Simulation summary

| crystal | space group | theory | remark | net spin moment [μB per atom] |
|---|---|---|---|---|
| LiZr2Te4 | P2/m, monoclinic | r²SCAN+rVV10 | - | 0.00 |
| Hf15WO32 | Cm | r2SCAN meta-GGA | the magnetic order is undecided | 0.04 |
| GaSiSe3 | P-31m, trigonal | r²SCAN+rVV10 | - | 0.00 |
| Sr2NBr (strontium nitride bromide) | R-3m, rhombohedral | r²SCAN+rVV10 | - | 0.00 |
| Pm3Si5 | Fdd2 | r2SCAN meta-GGA | 4f moments left out | 0.00 |
| BaTaO2N (BTON) | P4/mmm, tetragonal | r²SCAN+rVV10 | - | 0.00 |
| SrGa4O7 | C2/c, monoclinic | r²SCAN+rVV10 | - | 0.00 |
| YThMn4Ge4 | P4/mmm, tetragonal | r2SCAN meta-GGA | - | 0.00 |